MoRu3 (#194); MACE-MPA-0 (machine-learned potential) (remark: without LO-TO splitting); highest Γ-point phonon frequency 180 1/cm
Sr2Mg3O5 (#71), under uniaxial strain of +1.6% in the [001] direction, other dimensions fixed; DFT-r2SCAN; lowest optical phonon frequency at Γ (imaginary shown as negative) -87.41 1/cm; ε_∞ (isotropic average) 3.440; n_avg (long-wavelength limit, mean over directions) 1.855
KLiSe (P4/nmm); WC; calculated electronic band gap 2.53 eV
CsLi2As (#59); DFT-HSE06; calculated smallest valence-to-conduction band gap at the same k-point 1.512 eV
ordered Ga0.2Al0.8P (#119); DFT-PBEsol (remark: doubtful); conduction-band effective mass 0.33 mₑ
ZrGe2O6 (Cm); rigid-ion Morse (force field) (remark: doubtful); polycrystalline shear modulus in the Voigt-Reuss-Hill approximation 118.1 GPa; modulus of elasticity (Hill average) 301.0 GPa; polycrystalline Poisson's ratio ν (Hill average) 0.274; polycrystalline P-wave velocity 8.229 km/s; S-wave velocity of the polycrystalline material 4.592 km/s; elastic Debye temperature θ_D 685.5 K
CdPb3Se3Te (#160); v2-sregTM; hole effective mass (harmonic mean over directions) 0.484 mₑ
TlHgFCl2 (#11); rVV10 (remark: without LO-TO splitting); highest Γ-point phonon frequency 288 1/cm